DFT results

Formula & System & Theory & Remark & Result \\
\hline
N diffusion along the coincidence interface of Cu(111) with Ta-terminated trigonal Ta2N(0001) & coincidence-site match of 13:9 surface cells, θ = 13.9°, Ta$_{2}$N strain -1.2%, -1.2% & RPBE & the same calculation in r2SCAN missed its lab check; an idealized interface & energy of N in the substitutional position above its ground-state configuration there 0.31 eV \\
bulk diffusion of N in Ir & - & RPBE+D4 & the same calculation in r2SCAN missed its lab check & energy of N in the substitutional position above its ground-state configuration there 1.16 eV; energy of the N interstitial relative to the lowest-energy N configuration there 0.00 eV \\
N migration along the hcp Ru (11$\bar{2}$2)[1$\bar{1}$00] symmetric tilt GB & - & r2SCAN & this method missed its lab check & energy of N in the substitutional position above its ground-state configuration there 1.42 eV; energy of the N interstitial relative to the lowest-energy N configuration there 0.00 eV \\